We ran harmonic transition-state theory on r2SCAN+rVV10//rev-vdW-DF2 on Si₂H₆* → 2 SiH₃* over Ni-covered, Si-terminated NiSi₂(111) at an Ni density of 15.6 nm⁻² (A = 1.15 nm²) (remark: the same calculation in rev-vdW-DF2 missed its lab check on clean surfaces' barriers; the surface itself rearranges; an adsorbate has partly split) and found that its 200 °C forward rate constant, log10(k/s⁻¹) is 9.6, its 300 °C forward rate constant, log10(k/s⁻¹) is 10.3 and its 400 °C forward rate constant, log10(k/s⁻¹) is 10.8. We ran HSE06 on r2SCAN geometries on an O atom (bonded to 3 In and 1 Zn; 2.64 Å from the defect) at interstitial H (charge +1; as a hydroxyl; nearest metals In at 2.6 Å, Zn at 2.7 Å, In at 2.8 Å, In at 2.8 Å and Ga at 2.9 Å) in amorphous phase of In-Ga-Zn-O with 5:1:6 cation stoichiometry (remark: such values missed their lab check; a learned potential made the glass) and found that its ¹⁷O NMR quadrupolar coupling parameter C_Q is -3.63 MHz.